SiPb (11$\bar{2}$0) surface (space group No. 186), d$_{slab}$ = 8.8 Å / GGA-PBE / calculated E$_{gap}$: 0.3 eV
TiGe2O6 (space group C2/c), (001) surface, 7.9 Å film / GGA-PBEsol / electron affinity (EA): 7.0 eV
ordered MoS$_{0.75}$Se$_{0.5}$Te$_{0.75}$ (space group No. 8), I-on-Te substitution ($\mathrm{I_{Te}}$) (site 3 of 3), 1 out of 6 / PET-MAD-S 1.6+D3(BJ) (machine-learned potential) / energy of substitution: 0.5 eV
ruthenium nickel silicide (RuNiSi$_4$) (space group No. 166), (11$\bar{2}$0) surface plane, d$_{slab}$ = 3.9 Å / GGA-PBE (remark: doubtful) / average DOS within approximately ±0.2 eV of the Fermi level: 0.319 states/eV per atom
ordered Sn$_{0.5}$Ge$_{0.5}$O$_2$ (space group No. 119) / rigid-ion Morse (force field) / mean atomic volume: 12 Å³ per atom
ordered Sc$_{0.5}$Al$_{0.5}$N (space group No. 156), neutral vacant N site ($\mathrm{Va_{N}}$) (next to 3 Al and 1 Sc), 36-atom simulation cell / DFT-LDA / cell spin magnetic moment: 1 μ_B / highest spin moment of any atom: 0.258 μ_B
MoN (molybdenum mononitride) (space group No. 159), C-on-N substitution ($\mathrm{C_{N}}$) (site 2 of 2), 1 out of 16 / DFT-LDA / average DOS within approximately ±0.4 eV of the Fermi level: 0.426 states/eV per atom
TaSnS2Se2 (space group Pm) / r²SCAN+rVV10 / average DOS within approximately ±0.4 eV of the Fermi level: 0.308 states/eV per atom
Hf$_2$Si (dihafnium silicide) (space group No. 140), (1 0 1) surface plane, d$_{slab}$ = 14.0 Å / DFT-LDA / average nearest-neighbor distance: 2.673 Å / height difference between the highest and lowest nuclei in the film: 12.47 Å / closest atom–atom distance: 2.562 Å
titanium carbide (Ti$_8$C$_5$) (space group No. 166), P-on-C substitution ($\mathrm{P_{C}}$) (site 3 of 3), 20% P doping / GGA-PBEsol / average DOS within approximately ±0.4 eV of the Fermi level: 0.512 states/eV per atom
manganese tin oxide (MnSnO$_4$) (space group No. 10), neutral vacant Mn site ($\mathrm{Va_{Mn}}$), 24-atom simulation cell / BLYP / cell spin magnetic moment: 5 μ_B / highest spin moment of any atom: 2.531 μ_B
tetragonal WSi2 (space group I4/mmm), (110) surface, 11.4 Å film / GGA-PBE / average DOS within approximately ±0.2 eV of the Fermi level: 0.497 states/eV per atom